Relaxed structures from a DFT study of SiH(NMe2)3 adsorbed on fluorinated anatase TiO2(101), with 5.2 terminal F and 5.2 bridging F per nm²

They can include metastable forms and reference structures, such as a clean host or a free molecule. Learned potentials proposed many of the starting structures, and made any amorphous part.

A slab (C6F24H19N3O84SiTi48), relaxed in r2SCAN+rVV10 with the first 42 atoms held:
185
Lattice="11.3252 0 0 0 10.2475 0 0 0 36" pbc="T T F"
F 3.767 3.546 5.002
F 7.538 3.544 5.002
F 11.314 3.545 5
F 1.879 8.669 5.002
F 5.65 8.667 5.001
F 9.429 8.669 5.001
F 3.764 1.224 6.089
F 7.542 1.224 6.09
F 11.317 1.224 6.089
F 1.877 6.347 6.089
F 5.652 6.347 6.089
F 9.429 6.348 6.089
Ti 3.766 3.128 6.697
Ti 7.542 3.128 6.697
Ti 11.317 3.127 6.695
Ti 1.878 8.25 6.697
Ti 5.652 8.25 6.696
Ti 9.428 8.251 6.696
O 1.878 3.411 6.979
O 5.653 3.412 6.982
O 9.428 3.411 6.98
O 3.765 8.535 6.982
O 7.541 8.535 6.98
O 11.316 8.536 6.98
O 3.765 4.921 7.495
O 7.541 4.921 7.494
O 11.316 4.92 7.494
O 1.878 10.044 7.495
O 5.653 10.044 7.493
O 9.428 10.045 7.494
Ti 3.766 0.142 7.724
Ti 7.541 0.141 7.724
Ti 11.317 0.142 7.724
Ti 1.879 5.265 7.725
Ti 5.654 5.265 7.725
Ti 9.43 5.266 7.725
O 3.767 1.957 8.402
O 7.542 1.957 8.403
O 11.316 1.958 8.403
O 1.879 7.081 8.402
O 5.655 7.081 8.403
O 9.43 7.081 8.403
O 1.878 4.924 9.57
O 5.653 4.924 9.571
O 9.429 4.924 9.57
O 3.766 10.048 9.571
O 7.541 10.047 9.571
O 11.316 10.047 9.571
Ti 3.767 1.676 10.265
Ti 7.541 1.676 10.265
Ti 11.316 1.677 10.265
Ti 1.879 6.803 10.265
Ti 5.654 6.802 10.265
Ti 9.429 6.803 10.266
O 1.879 2.022 10.464
O 5.654 2.022 10.465
O 9.429 2.022 10.465
O 3.766 7.149 10.464
O 7.542 7.148 10.464
O 11.317 7.149 10.464
O 3.766 3.506 11.036
O 7.541 3.506 11.036
O 11.316 3.506 11.036
O 1.879 8.631 11.04
O 5.654 8.63 11.04
O 9.429 8.631 11.04
Ti 1.879 3.857 11.212
Ti 5.654 3.857 11.214
Ti 9.429 3.857 11.212
Ti 3.767 8.982 11.217
Ti 7.541 8.982 11.218
Ti 11.316 8.982 11.217
O 3.767 0.59 11.912
O 7.541 0.59 11.912
O 11.317 0.589 11.912
O 1.878 5.715 11.908
O 5.654 5.714 11.908
O 9.43 5.715 11.908
O 1.879 3.557 13.101
O 5.654 3.556 13.103
O 9.428 3.557 13.101
O 3.766 8.679 13.107
O 7.542 8.679 13.107
O 11.317 8.678 13.108
Ti 3.768 0.286 13.776
Ti 7.54 0.286 13.776
Ti 11.317 0.287 13.776
Ti 1.879 5.417 13.77
Ti 5.654 5.415 13.772
Ti 9.429 5.417 13.77
O 1.879 0.64 13.976
O 5.654 0.642 13.977
O 9.429 0.64 13.976
O 3.766 5.769 13.97
O 7.542 5.769 13.97
O 11.317 5.771 13.971
O 11.317 2.122 14.55
O 3.766 2.121 14.557
O 7.542 2.121 14.557
O 1.879 7.245 14.563
O 5.654 7.244 14.56
O 9.429 7.245 14.563
Ti 1.879 2.466 14.728
Ti 5.654 2.468 14.736
Ti 9.429 2.466 14.728
Ti 3.767 7.589 14.742
Ti 7.541 7.589 14.742
Ti 11.317 7.591 14.741
O 1.878 4.354 15.431
O 5.654 4.356 15.434
O 9.43 4.354 15.43
O 3.769 9.472 15.441
O 7.539 9.472 15.441
O 11.317 9.476 15.444
O 1.873 2.199 16.62
O 5.654 2.204 16.624
O 9.436 2.199 16.619
O 3.769 7.316 16.63
O 7.538 7.316 16.63
O 11.317 7.32 16.634
Ti 1.881 4.046 17.25
Ti 5.654 4.038 17.257
Ti 9.427 4.046 17.25
Ti 3.771 9.153 17.264
Ti 7.537 9.153 17.263
Ti 11.317 9.156 17.267
O 3.768 4.386 17.504
O 7.539 4.387 17.504
O 11.317 4.376 17.516
O 1.879 9.498 17.518
O 5.654 9.488 17.528
O 9.429 9.498 17.518
O 3.772 0.762 18.023
O 7.536 0.762 18.021
O 1.876 5.883 18.048
O 9.431 5.884 18.047
O 11.317 0.759 18.054
O 5.654 5.885 18.069
Ti 5.654 1.05 18.306
Ti 1.885 1.051 18.282
Ti 9.423 1.051 18.28
Ti 3.768 6.17 18.32
Ti 7.54 6.171 18.319
Ti 11.316 6.17 18.311
F 1.908 2.962 18.908
F 5.654 2.955 18.922
F 9.4 2.962 18.907
F 3.757 8.068 18.932
F 7.551 8.068 18.932
F 11.317 8.07 18.937
F 1.921 0.67 20.012
F 5.655 0.653 20.024
F 9.387 0.672 20.011
F 3.74 5.74 20.034
F 7.569 5.74 20.033
F 11.315 5.742 20.032
H 11.317 2.443 20.654
H 1.682 4.014 21.048
H 9.624 4.018 21.048
H 10.129 9.095 21.842
H 8.122 3.592 21.879
H 1.256 9.126 21.877
H 3.157 3.649 21.955
C 9.18 3.841 22.024
C 2.088 3.874 22.047
Si 11.309 2.038 22.068
H 9.232 0.201 22.528
H 2.098 0.262 22.571
N 0 0.422 22.589
H 1.994 4.819 22.596
H 9.225 4.772 22.602
C 10.13 9.843 22.643
N 1.403 2.797 22.731
N 9.863 2.764 22.709
C 1.216 9.878 22.673
H 10.078 9.314 23.604
H 1.265 9.357 23.638
H 8.336 2.307 24.066
H 2.894 2.398 24.145
C 9.407 2.543 24.06
C 1.819 2.611 24.1
H 9.948 1.713 24.514
H 1.282 1.776 24.551
H 9.546 3.441 24.678
H 1.641 3.515 24.697

A slab (C6F24H19N3O84SiTi48), relaxed in r2SCAN+rVV10 with the first 42 atoms held:
185
Lattice="11.3252 0 0 0 10.2475 0 0 0 36" pbc="T T F"
F 3.767 3.546 5.002
F 7.538 3.544 5.002
F 11.314 3.545 5
F 1.879 8.669 5.002
F 5.65 8.667 5.001
F 9.429 8.669 5.001
F 3.764 1.224 6.089
F 7.542 1.224 6.09
F 11.317 1.224 6.089
F 1.877 6.347 6.089
F 5.652 6.347 6.089
F 9.429 6.348 6.089
Ti 3.766 3.128 6.697
Ti 7.542 3.128 6.697
Ti 11.317 3.127 6.695
Ti 1.878 8.25 6.697
Ti 5.652 8.25 6.696
Ti 9.428 8.251 6.696
O 1.878 3.411 6.979
O 5.653 3.412 6.982
O 9.428 3.411 6.98
O 3.765 8.535 6.982
O 7.541 8.535 6.98
O 11.316 8.536 6.98
O 3.765 4.921 7.495
O 7.541 4.921 7.494
O 11.316 4.92 7.494
O 1.878 10.044 7.495
O 5.653 10.044 7.493
O 9.428 10.045 7.494
Ti 3.766 0.142 7.724
Ti 7.541 0.141 7.724
Ti 11.317 0.142 7.724
Ti 1.879 5.265 7.725
Ti 5.654 5.265 7.725
Ti 9.43 5.266 7.725
O 3.767 1.957 8.402
O 7.542 1.957 8.403
O 11.316 1.958 8.403
O 1.879 7.081 8.402
O 5.655 7.081 8.403
O 9.43 7.081 8.403
O 1.878 4.924 9.57
O 5.654 4.924 9.571
O 9.429 4.924 9.571
O 3.767 10.048 9.571
O 7.54 10.047 9.572
O 11.316 10.048 9.571
Ti 3.767 1.678 10.265
Ti 7.541 1.676 10.265
Ti 11.317 1.677 10.265
Ti 1.878 6.802 10.265
Ti 5.654 6.802 10.266
Ti 9.428 6.803 10.266
O 1.879 2.023 10.464
O 5.654 2.023 10.465
O 9.429 2.023 10.465
O 3.766 7.148 10.464
O 7.541 7.148 10.464
O 11.316 7.148 10.464
O 3.767 3.507 11.037
O 7.541 3.506 11.037
O 11.316 3.507 11.036
O 1.878 8.631 11.037
O 5.654 8.63 11.039
O 9.428 8.631 11.039
Ti 1.879 3.857 11.214
Ti 5.655 3.858 11.215
Ti 9.429 3.857 11.213
Ti 3.766 8.982 11.214
Ti 7.541 8.982 11.217
Ti 11.316 8.982 11.216
O 3.768 0.591 11.91
O 7.542 0.589 11.912
O 11.317 0.591 11.91
O 1.878 5.714 11.908
O 5.655 5.714 11.91
O 9.426 5.714 11.909
O 1.88 3.556 13.102
O 5.655 3.556 13.106
O 9.43 3.556 13.102
O 3.766 8.68 13.103
O 7.54 8.678 13.109
O 11.315 8.68 13.104
Ti 3.767 0.29 13.774
Ti 7.542 0.286 13.776
Ti 11.319 0.288 13.774
Ti 1.877 5.414 13.772
Ti 5.653 5.414 13.774
Ti 9.427 5.415 13.771
O 1.88 0.644 13.972
O 5.655 0.641 13.978
O 9.43 0.641 13.975
O 3.766 5.768 13.97
O 7.54 5.768 13.976
O 11.314 5.767 13.97
O 3.769 2.121 14.559
O 7.542 2.122 14.552
O 11.317 2.121 14.557
O 1.878 7.245 14.556
O 5.654 7.245 14.56
O 9.427 7.245 14.56
Ti 1.88 2.468 14.735
Ti 5.656 2.467 14.735
Ti 9.43 2.465 14.731
Ti 3.765 7.591 14.732
Ti 7.54 7.59 14.743
Ti 11.315 7.589 14.738
O 1.877 4.354 15.431
O 5.651 4.353 15.439
O 9.425 4.352 15.433
O 3.764 9.474 15.434
O 7.547 9.475 15.445
O 11.321 9.474 15.437
O 1.881 2.202 16.621
O 5.668 2.197 16.628
O 9.421 2.196 16.622
O 3.766 7.319 16.622
O 7.538 7.318 16.636
O 11.311 7.318 16.623
Ti 1.874 4.04 17.255
Ti 5.65 4.038 17.262
Ti 9.426 4.042 17.253
Ti 7.544 9.15 17.266
Ti -0.001 9.154 17.259
Ti 3.766 9.163 17.259
O 3.763 4.384 17.507
O 7.537 4.373 17.521
O 11.313 4.377 17.507
O 1.882 9.49 17.523
O 5.659 9.503 17.509
O 9.431 9.498 17.517
O 0.001 0.763 18.016
O 3.765 0.764 18.017
O 1.871 5.89 18.029
O 9.425 5.883 18.044
O 7.546 0.753 18.078
O 5.653 5.88 18.064
Ti 5.654 1.047 18.293
Ti 9.439 1.047 18.286
Ti 1.881 1.051 18.303
Ti 3.758 6.18 18.289
Ti 7.539 6.163 18.324
Ti 11.315 6.17 18.31
F 1.881 2.958 18.919
F 5.62 2.951 18.924
F 9.443 2.958 18.913
F 3.786 8.082 18.917
F 7.54 8.064 18.941
F 11.311 8.068 18.925
F 5.598 0.633 20.017
F 1.893 0.657 20.02
F 9.511 0.662 20.015
F 7.558 5.724 20.04
F 11.312 5.741 20.023
F 3.713 5.782 20.013
H 7.562 2.436 20.736
H 3.915 3.647 21.13
H 9.641 3.497 21.15
H 7.925 0.149 21.48
H 4.454 2.069 21.726
H 5.219 5.661 21.727
C 4.369 3.126 21.978
Si 7.087 2.764 22.09
C 9.691 3.779 22.199
H 6.539 9.53 22.159
N 5.673 3.685 22.301
H 10.022 4.822 22.259
C 7.346 10.238 22.386
C 5.641 5.11 22.572
H 10.449 3.158 22.693
H 6.647 5.489 22.746
H 3.686 3.22 22.834
N 8.394 3.634 22.826
N 6.8 1.239 22.869
H 7.994 9.779 23.143
H 5.021 5.319 23.453
H 5.177 0.437 23.928
C 6.032 1.11 24.083
C 8.373 3.987 24.227
H 5.645 2.079 24.395
H 8.735 5.013 24.365
H 7.36 3.921 24.624
H 9.023 3.327 24.818
H 6.64 0.685 24.892
